Simulation summary

vdW-DF-cx predicts that RbTe (space group P63/mmc) has a density of 3.93 g/cc, an energy relative to competing phases of 41 meV/atom and a DOS at EF of 0.91 per eV per atom. DFT-r2SCAN predicts that orthorhombic La3CoZn (space group Pmc2_1, orthorhombic) has a density of 6.70 g/cc, an energy relative to competing phases of 94 meV/atom, an E_coh per atom of 3.68 eV/atom and a DOS at EF of 0.79 per eV per atom. r2SCAN+rVV10 gives monoclinic Ti8C3N4 (space group C2/m, monoclinic) a width of the spectral range with hyperbolic behavior of 0.00 eV, a C* value in CIELAB colour space of 11, a lightness in CIE L*a*b* colour space of 75, a colour coordinate a* of 4, a b* (yellowness/blueness) of 10 and a minimum plasma energy over polarizations of 3.51 eV. r2SCAN+rVV10 predicts that a (001)-oriented monoclinic Pr3Mg7In4 surface (space group C2/m, monoclinic) has a surface energy of 1.0 J/m2.